Computed values

Q: What does r2SCAN+rVV10 give for H2O on the fully Si–Cl terminated Si(111) surface (coverage 0.87 per nm², intact)?
A: The minimum nonbonded H(ads)···Cl(surf) distance is 2.71 Å and the largest-magnitude change in O-H bond length on adsorption (signed) is 0.002 Å.